TaNb2WO8 in #2 was studied in DFT-LDA (remark: doubtful: it includes the strain energy of another functional's geometry), where its energy of formation equals -2.90 eV/atom. Within GGA-PBEsol, TiRuAgAl in #216 (remark: doubtful: it includes the strain energy of another functional's geometry) is found to have an energy of formation of -0.32 eV/atom. Within GGA-PBE, Mn2P2S3Te3 in #8 (remark: doubtful: it includes the strain energy of another functional's geometry) is found to have an energy of formation of -0.25 eV/atom. Within SevenNet-0 (machine-learned potential), TaTiO4 in Cmmm is found to have an energy of formation of -2.90 eV/atom. AgSe3 in Im-3m was studied in revPBE+D3(BJ), where its energy of formation equals -0.01 eV/atom. SnSiO4 in #65 was studied in DFT-LDA (remark: doubtful: it includes the strain energy of another functional's geometry), where its energy of formation equals -2.50 eV/atom. Within GGA-PBE, TaNbW2S5O3 in Cm is found to have an energy of formation of -1.17 eV/atom. Within LAK, BST 50/50 in #123 (remark: doubtful: it includes the strain energy of another functional's geometry) is found to have an energy of formation of -3.47 eV/atom. A two-dimensional crystal of TiSnS2Se2 in #10 (1L nanosheet) was studied in r2SCAN+rVV10 (remark: doubtful: it includes the strain energy of another functional's geometry), where its energy of formation equals -0.84 eV/atom. Within DFT-LDA, orthorhombic silver(I) sulfate in #70 (remark: doubtful: it includes the strain energy of another functional's geometry) is found to have an energy of formation of -0.98 eV/atom. Measurements on it find a formation enthalpy of -715 kJ/mol (orthorhombic, 298 K). silver indium diselenide in #129 was studied in GGA-PBEsol, where its energy of formation equals -0.28 eV/atom. In experiments on AgInSe2 (I-42d), the formation enthalpy is -241.8 kJ/mol, or -0.6265 eV/atom. Mg5Zn3S6SeTe in #8 was studied in GGA-PBEsol, where its energy of formation equals -1.07 eV/atom. Within GGA-PBEsol, Zr4CuAuSe8 in #216 is found to have an energy of formation of -1.06 eV/atom. Within PET-OMAD-S (machine-learned potential), PtPdSi2 in Pmc21 is found to have an energy of formation of -0.68 eV/atom. Within DFT-LDA, MgPbSSe in #160 (remark: doubtful: it includes the strain energy of another functional's geometry) is found to have an energy of formation of -0.90 eV/atom. Within PBE+D3(BJ), Mo2WVS8 in #25 is found to have an energy of formation of -0.98 eV/atom. Within r²SCAN, Cr2Tl in #139 is found to have an energy of formation of 0.79 eV/atom. Within PET-OMat-S (machine-learned potential), L11 NiCu is found to have an energy of formation of 0.01 eV/atom. Within PBE+D3(BJ), a two-dimensional crystal of NbWS4 in #51 (1L nanosheet) is found to have an energy of formation of -0.96 eV/atom. Zn3CdSe2STe in #25 was studied in GGA-PBE, where its energy of formation equals -0.63 eV/atom. Within PET-OMat-S (machine-learned potential), β-gallium monosulfide in #194 (remark: doubtful: it includes the strain energy of another functional's geometry) is found to have an energy of formation of -0.64 eV/atom. In the lab, it shows a formation enthalpy of -209.2 kJ/mol (hexagonal, 298 K). AgPt3Au2 in #5 was studied in r²SCAN, where its energy of formation equals 0.02 eV/atom. Within GGA-PBE, Pt3Te2 in I4/mmm (remark: doubtful: it includes the strain energy of another functional's geometry) is found to have an energy of formation of -0.08 eV/atom. SnSi2O6 in #5 was studied in PBE+D3, where its energy of formation equals -2.34 eV/atom.